DFT (r2SCAN) gives orthorhombic TlCa7Li2N2 (space group Cmmm) a (ρλ)_max (worst transport axis) of 155 ×10⁻¹⁶ Ω m².